Computed values

crystal  space group  case  method  result
K₆IBr₅  C2/m  -  r2SCAN+rVV10  vibrational free energy (50 K) 16 meV/atom; vibrational free energy (100 K) 7 meV/atom; vibrational free energy (200 K) -25 meV/atom; vibrational free energy (298 K) -68 meV/atom; vibrational free energy (600 K) -247 meV/atom; vibrational free energy (1000 K) -544 meV/atom
MoRh₂Ba₃O₉  P6₃/mmc  at 600 K  r2SCAN meta-GGA  frequency below which heat is carried in 100 nm grains (50%) 68 cm-1; frequency below which heat is carried in 100 nm grains (90%) 245 cm-1